Computed values

| formula | space group | system | method | remark | result |
|---|---|---|---|---|---|
| HCOOH* → HCO* + OH* on the Rh(111) surface with 1.3 (Cp) nm⁻² preadsorbed | - | cell cross-section 1.57 nm^2 | r2SCAN+rVV10//rev-vdW-DF2 | the same calculation in rev-vdW-DF2 missed its lab check on clean surfaces' barriers; any barrier to entering the layer is left out; the slab's lower magnetic state isn't used | TS energy vs. gas-phase reactant -0.67 eV |
| aqueous-phase silicon–nitrogen bond hydrolysis assisted by NH$_3$ in silicon nitride modeled as the Si(NH$_2$)$_2$(OH)-N(SiH$_3$)$_2$ cluster | - | 3 additional explicit water molecules, 1 M etchant, associative mechanism | r2SCAN-D4/SMD//B3LYP-D4 | this method missed its lab check; the change with temperature is unreliable; probably overstates the barrier, as another protonated group would leave first; ωB97M-V's Si-N barriers are far below those from measured etch rates | log10(k$_{Eyring}$/s⁻¹) per bond at 80 °C with 1 mol/L etchant 1.2 |
| amorphous In-Ga-Zn oxide (In:Ga:Zn = 1:1:2) | - | O atom (bonded to 1 Ga and 2 Zn; 3.16 Å from the defect) at an O vacancy (charge +2; the missing O was bonded to 1 In, 1 Ga and 1 Zn; nearest metals In at 2.2 Å, Ga at 2.3 Å, Zn at 2.4 Å, Zn at 3.2 Å and Zn at 3.3 Å) | r²SCAN | not checked against measurements; a learned potential made the glass; without the cell's charged background, about 0.2 eV higher per unit of positive charge; with the core hole its sign may differ | initial-state O 1s binding energy relative to the average for oxygen in the defect-free film -0.41 eV; change in the atom's initial-state O 1s binding energy on introducing the defect -0.12 eV |
| SiH$_3$SiH$_2$SiH$_2$ adsorbed on Si-terminated CoSi$_2$(111) with 3.4 EtCp groups per nm² adsorbed beforehand | - | cell cross-section 1.49 nm^2 | rev-vdW-DF2 | this method missed its lab check on clean surfaces; a pose with a barely broken bond is lower; an adsorbed state may be short-lived; the layer has a lower arrangement that the search missed; the clean surface was searched harder than the layer; the clean surface's cell may differ in width | shift in adsorption energy vs. the clean surface (positive if weaker) 1.26 eV |
| iridium interstitial in amorphous MgAl$_2$O$_4$ | - | averaged over cells with only the lowest-energy site of each counted | PBEsol on r2SCAN geometries | not checked against measurements; a learned potential made the glass | E(+3/+1) - E$_{VBM}$ 0.94 eV; E(+1/-1) - E$_{VBM}$ 2.21 eV |
| a-SiO$_2$ surface at a coverage of 4.1 F nm⁻² | - | etch step (*O)2SiF2 + ClF3(g) → (*O)SiF3 + *OClF2 (ClF3 breaking the Si-O back bond), fourfold-coordinated Si, initially 1.56/1.58 Å from its F neighbors and 1.60/1.61 Å from its O neighbors, 1.61 Å bond dissociates, 1.45 nm² simulation cell | r2SCAN+rVV10 | one patch of a glass that a learned potential made; one site of one small amorphous model; the surface is metastable, as it has a lower form | r(Si–F) (newly formed bond, product) 1.58 angstrom; r(O–Cl) (newly formed bond, product) 1.82 angstrom |
| aqueous F⁻ attack on cluster-modeled low-k organosilicate (Si(OH)$_3$-CH$_3$) with Si-C bond rupture | - | etchant at 1 mol/L, no additional explicit waters, associative path | DLPNO-CCSD(T)/CBS//B3LYP-D4 plus ωB97M-V/SMD solvation | this method missed its lab check; the change with temperature is unreliable; B3LYP-D4 and ωB97M-V disagree, so the saddle may be misplaced; with so few waters the barrier may be far off | log10(k$_{Eyring}$/s⁻¹) per bond at 80 °C with 1 mol/L etchant -3.5 |
| a Si vacancy near the interface of Si2N2O on Si(001) | - | 0.9 Å into the Si from interface 2, at a site bonded to 1 N + 1 O + 2 Si, Fermi level at the VBM of Si, against Si | HSE | one site in one model; not checked against measurements | formation energy (q = +1) 2.56 eV |
| aqueous oxidation of the Si-H bond of Si(OH)-H on an edge of a ten-atom cage cut from silicon and capped with H, as on a (100) face (a cluster model of silicon) by H2O2 with F⁻ | - | stepwise oxidation mechanism, with 3 additional explicit waters, etchant as a preformed complex at 1 M | ωB97M-V/SMD//B3LYP-D4 | this method missed its lab check | effective activation Gibbs energy at 25 °C (maximum rise above the lowest preceding minimum, reactants included) 93.3 kJ mol⁻¹; log10 k (Eyring, per bond, k in s⁻¹, 25 °C, 1 M preassociated etchant) -3.6 |
| a-Ga-Zn-O (cation ratio Ga:Zn = 1:1) | - | Ga atom (bonded to 4 O; 3.28 Å from the defect) at an O vacancy holding two H (charge +2; as one H on metal and a hydroxyl; the missing O was bonded to 2 Ga and 1 Zn; nearest metals Ga at 1.5 Å, Zn at 2.4 Å, Ga at 2.5 Å, Zn at 3.1 Å and Zn at 3.3 Å) | r²SCAN | such values missed their lab check; a learned potential made the glass | ⁷¹Ga NMR quadrupolar coupling parameter C_Q 18.3 MHz; EFG asymmetry parameter η 0.26 |
| InAlP2 | P-4m2 | Ru on In's site | HSE | - | minimum Ru–P interatomic distance in charge state +1 2.29 angstrom; displacement of Ru from the lattice site in charge state +1 0.02 angstrom; minimum Ru–P interatomic distance in charge state 0 2.31 angstrom; displacement of Ru from the lattice site in charge state 0 0.02 angstrom; minimum Ru–P interatomic distance in charge state -1 2.31 angstrom; displacement of Ru from the lattice site in charge state -1 0.01 angstrom |
| WC | P-6m2 | free-standing [0001] nanowire (d = 1.59 nm), 54 atoms per unit cell, composition W$_{27}$C$_{27}$, T = 300 K, transport along the wire axis | RPBE on rescaled r2SCAN geometries | not checked against measurements; functionals differ widely on its moments | ballistic conductance at E − E$_F$ = -0.2 eV 18.7 G₀; ballistic conductance at E − E$_F$ = -0.1 eV 19.6 G₀; ballistic conductance at E − E$_F$ = +0.1 eV 17.5 G₀; ballistic conductance at E − E$_F$ = +0.2 eV 17.2 G₀ |
| monoclinic ZrO2 | P21/c | Os on Zr's site, charge +1, spin 3/2, about C1 symmetry, nucleus: O with 1 Os at 1.90 Å and 2 Zr at 2.12 to 2.23 Å, 1.9 Å from the atom with the most spin | r2SCAN on HSE06 geometries | - | electric quadrupole interaction constant eQV_zz/h of O-17 -4.01 MHz; atomic spin population (Voronoi partitioning) 0.198 electrons |
| O-vacancy defect in an a-Sn-Zn-O film composition of Sn:Zn = 1:2 (atomic) | - | electron chemical potential at the CBM, ½O$_2$ as the reservoir | DD-PBE0 | a learned potential made the glass; not checked against measurements; some of its traps are shallow in r2SCAN, and may ionise in a larger cell | root-mean-square deviation of the formation energy from its site average, charge 0 0.35 eV |
| Ge-doped InAlP$_2$ (P-4m2, 1.4×10²¹ cm⁻³, 12.5% of Al sites substituted) | - | neutral dopants arranged periodically in an ordered alloy, fixed undoped r2SCAN cell, without spin-orbit interaction | LAK on r2SCAN geometries | not checked against measurements; one dopant per cell can't show mixed charge states | number of itinerant carriers in the host bands per dopant 0.00 |
| HfO2 | Pca21 | Mg on Hf's site next to Mg on Hf's site, in its lowest form at each charge | HSE | not checked against measurements | lowest principal value of the force dipole tensor at defect charge q = -2, Fermi level at the top of the valence band (positive when it dilates the crystal) -2.2 eV; middle principal elastic dipole moment at charge -2, Fermi level at VBM (sign convention: positive expands the crystal) 9.3 eV; highest elastic dipole principal value for the defect with charge -2, Fermi level at the top of the valence band (expansion positive) 13.3 eV |
| amorphous Ni54Al36O10 | - | melt-quenched | GGA-PBEsol | its elements have begun to separate, so it may depend on the cell's size; a learned potential made the glass | shortest O–O nearest-neighbor distance 2.42 angstrom; minimum O–Al interatomic distance 1.71 angstrom; minimum O–Ni interatomic distance 1.87 angstrom; shortest Al–Al nearest-neighbor distance 2.56 angstrom; minimum Al–Ni interatomic distance 2.24 angstrom; shortest Ni–Ni nearest-neighbor distance 2.26 angstrom |
| zinc-blende GaP | - | $\mathrm{V_{P}}$–$\mathrm{N_{P}}$, charge +1, atom: Ga with 1 N at 1.96 Å and 2 P at 2.34 Å, 2.0 Å from the defect | PBEsol ΔSCF on r2SCAN geometries | such values missed their lab check, which had only other elements; one k-point can split like atoms by about 0.3 eV | ΔBE(Ga 2p) vs. defect-free bulk 0.98 eV |
| a-Ga-Zn-O (cation ratio Ga:Zn = 5:1) | - | O atom (bonded to 3 Ga; 3.50 Å from the defect) at interstitial H (charge +1; as a hydroxyl; nearest metals Ga at 2.5 Å, Ga at 2.6 Å, Ga at 3.1 Å, Ga at 3.4 Å and Ga at 3.5 Å) | r²SCAN | such values missed their lab check; a learned potential made the glass | ¹⁷O quadrupole coupling C_Q (eQV_zz/h) 4.96 MHz; EFG asymmetry parameter η 0.25 |
| cubic GaAs | - | $\mathrm{V_{Ga}}$–$\mathrm{O_{As}}$, charge 0, C3v symmetry, local vibrational mode: the only one, 2-fold degenerate | HSE06 at r2SCAN's lattice | another spin is lower in r2SCAN | vibrational wavenumber in the harmonic approximation using a cell with 64 sites and a single k point 410 cm⁻¹ |
| amorphous Al2O3 with 7.2 OH per nm² | - | C atom (bonded to H, O and 2 C; one of 4 alike) of intact adsorbed Hf(OiPr)4, coverage 0.45 per nm² | PBEsol ΔSCF on r2SCAN+rVV10 geometries | its lab check passed, but had no case like this; one small patch, and a learned potential made the glass; the surface is metastable, as it has a lower form | C 1s BE (vs. E$_{vac}$ of the adsorbate-free surface, one-point calibration to experiment) 290.98 eV |
| Al$_3$Ru$_2$ | I4/mmm | He diffusing interstitially | r²SCAN | not checked against measurements; reaching this path from the most stable site may cost more | E$_m$ (3D diffusion, without ZPE) 1.22 eV; E$_m$ (3D diffusion, with ZPE) 1.20 eV |
| cubic SrTiO3 (Pm-3m) with Ce on 3.7% of the Ti sites (6.2×10²⁰ cm⁻³) | - | periodic array of neutral dopants, at the undoped r2SCAN lattice, no spin-orbit coupling | r²SCAN | not checked against measurements; forms that distort the whole host were lower | energy shift upon doping of the lowest component of the split valence band maximum -0.082 eV; spectral weight of the lowest VBM-derived level 7 %; doping-induced shift of the second-lowest sublevel of the split valence band edge -0.021 eV; spectral weight carried by the second-lowest component of the split valence band maximum 92 % |
| bare (111)-oriented silver surface | - | ordered monolayer of the carboxylic acid C13H23F3O2 (R-COOH → RCOO* + ½ H2, R = 12,12,12-trifluorododecyl) | r2SCAN+rVV10 on rev-vdW-DF2 geometries | this kind of calculation missed its lab check | most stable coverage by energy per molecule (among 3.47, 3.97 and 4.63) 4.63 molecules/nm² |
| SiH$_4$* → SiH$_3$* + H* on Ir(211) at an hfac precoverage of 1.6 nm⁻² | - | 1.82 nm² cell, hfac: hexafluoroacetylacetonate | harmonic transition-state theory on RPBE//rev-vdW-DF2 | it may split as it lands; the saddle is mainly another motion than the bond's breaking; may be too fast, as any rise to the separated fragments isn't counted; a reactant or product has no intact minimum; the reactant is unbound in this method, so this means little | log10 of the rate constant of the forward reaction in s⁻¹ at 200 °C 3.0; log10 of the rate constant of the forward reaction in s⁻¹ at 300 °C 4.3; log10 of the rate constant of the forward reaction in s⁻¹ at 400 °C 5.3 |
| cubic ZnSe | - | $\mathrm{C_{Zn}}$, neutral charge state | PBEsol (partly with r2SCAN force constants) + T-matrix and Boltzmann transport | the same calculation in r2SCAN missed its lab check; from a small supercell, whose images affect the defect strongly | critical defect concentration for a 10% drop in κ$_L$ at room temperature 9.4e+18 per cm³; critical defect concentration for a 50% drop in κ$_L$ at room temperature 1.6e+20 per cm³ |
| oxygen interstitial close to the amorphous Al$_2$O$_3$/amorphous InGaZnO$_4$ interface | - | 1.5 Å into the amorphous InGaZnO4 from interface 2, bonded to 1 In + 2 O at charge +2, bonded to 1 Al + 1 Ga + 1 In + 1 Zn at charge -2 | TASK | one site in one model; shallow levels aren't counted; includes a wider rearrangement of the stack; its depth differs with its charge | q(E$_F$ = E$_{VBM}$), a-InGaZnO$_4$ 1 e; equilibrium defect charge in the n-type limit, E$_F$ = E$_C$ of amorphous InGaZnO$_4$ -2 e |
| Ga-on-Si substitution near the Si$_3$N$_4$/polar Al$_{0.25}$Ga$_{0.75}$N interfaces | - | 1.9 Å inside a-Si$_3$N$_4$, from interface 1, the metal face (0001) of Al$_{0.25}$Ga$_{0.75}$N against Si$_3$N$_4$, at a 4-fold N-coordinated site | HISS | one site in one model; shallow levels aren't counted; includes a wider rearrangement of the stack; the defect moves or rebonds away from this site | q(E$_F$ = E$_{VBM}$), Al$_{0.25}$Ga$_{0.75}$N 1 e; q (E$_F$ at Al$_{0.25}$Ga$_{0.75}$N CBM) -1 e |
| a-In-Ga-O (cation ratio In:Ga = 2:1) | - | O atom (bonded to 2 In and 1 Ga; 3.84 Å from the defect) at an O vacancy (charge 0; the missing O was bonded to 2 In and 1 Ga; nearest metals In at 1.7 Å, In at 1.9 Å, Ga at 2.0 Å, In at 3.6 Å and In at 3.8 Å) | HSE06 on r2SCAN geometries | such values missed their lab check; a learned potential made the glass | ¹⁷O quadrupole coupling C_Q (eQV_zz/h) 4.84 MHz |
| In$_2$O$_3$ with an amorphous structure | - | O atom (bonded to 4 In; 2.49 Å from the defect) at an O vacancy holding two H (charge 0; as two H on metals; the missing O was bonded to 4 In; nearest metals In at 2.0 Å, In at 2.2 Å, In at 2.3 Å, In at 2.4 Å and In at 3.3 Å) | HSE06 on r2SCAN geometries | such values missed their lab check; a learned potential made the glass | ¹⁷O quadrupole coupling C_Q (eQV_zz/h) 1.75 MHz |
| a Si dangling bond (backed by two Si and one O) near the interface of HfSiO4 on Si(001) | - | 0.7 Å into the Si from interface 1, the upper (001) face of Si against HfSiO4, total charge 0, reaction: Si-H → bare Si + H in a nearby bond | r2SCAN + harmonic transition-state theory | one path at one site in one model; only H's modes are counted; no tunnelling; the same calculation in HSE06 missed its lab check | hydrogen-to-deuterium isotope effect on the forward reaction rate at 125 °C 1.8; hydrogen-to-deuterium isotope effect on the forward reaction rate at 400 °C 1.6; reverse H/D kinetic isotope effect at 125 °C 1.7; reverse H/D kinetic isotope effect at 400 °C 1.5 |
| all-amorphous HfO$_2$-on-InGaZn$_4$O$_7$ stack | - | Zn atom (bonded to 3 O at 1.85 to 1.96 Å; 3.0 Å from the defect's centre; 1.2 Å into the amorphous InGaZn4O7 from the interface) at an O vacancy with added 2 H (charge +4; 1.0 Å into the amorphous InGaZn4O7 from the interface) in a stack | HSE06 ΔSCF | atoms' shifts narrowly missed their lab check; one small model of the interface; includes a wider rearrangement of the stack; the passivant doesn't stay bonded at the defect | Zn 2p core-level shift with respect to the mean binding energy in the interior of a-InGaZn$_4$O$_7$ without the defect 1.51 eV |